Simulation summary

When ZrNb4 (C2/m) is calculated with r²SCAN, the E_form is 0.06 eV per atom.
When Ba2MoO4 (I4/mmm) is calculated with r²SCAN, the E_form is -2.71 eV per atom.